Computed values

1. orthorhombic PZO (PbZrO3) in Pnma: WC (remark: doubtful: it includes the strain energy of another functional's geometry) energy per atom referenced to the Pm-3m structure -47.12 meV atom⁻¹
2. tetragonal lead hafnate (PbHfO3) in P4mm: PBEsol energy per atom referenced to the Pm-3m structure -23.72 meV atom⁻¹
3. cubic tin (Sn) in Pm-3m, initial structure: R-3m: optB88-vdW (remark: doubtful) energy per atom referenced to the Pm-3m structure -14.01 meV atom⁻¹
4. tetragonal BaTiO3 in P4mm: MACE-MPA-0+D3(BJ) (machine-learned potential) energy per atom referenced to the Pm-3m structure -4.51 meV atom⁻¹
5. tetragonal STO (SrTiO3) in P4mm: LDA (remark: doubtful: it includes the strain energy of another functional's geometry) energy per atom referenced to the Pm-3m structure 0.12 meV atom⁻¹
6. orthorhombic silicon (Si) in Cmcm: SCC-DFTB (tight binding) (remark: doubtful: it includes the strain energy of another functional's geometry) energy per atom referenced to the Pm-3m structure 52.33 meV atom⁻¹
7. tetragonal PTO (PbTiO3) in P4mm: MACE-MPA-0+D3(BJ) (machine-learned potential) energy per atom referenced to the Pm-3m structure -17.92 meV atom⁻¹
8. SrSnO3 in Imma: LDA (remark: doubtful: it includes the strain energy of another functional's geometry) energy per atom referenced to the Pm-3m structure -47.94 meV atom⁻¹
9. N-phase sodium niobium oxide: r2SCAN energy per atom referenced to the Pm-3m structure -34.05 meV atom⁻¹
10. orthorhombic SZO (SrZrO3) in Imma: rigid-ion Morse (force field) energy per atom referenced to the Pm-3m structure -16.94 meV atom⁻¹
11. delta-cesium lead triiodide in Pnma: PET-MAD-S 1.6 (machine-learned potential) energy per atom referenced to the Pm-3m structure -43.09 meV atom⁻¹
12. orthorhombic barium plumbate, starting space group Imma: PBE (remark: doubtful: it includes the strain energy of another functional's geometry) energy per atom referenced to the Pm-3m structure -33.62 meV atom⁻¹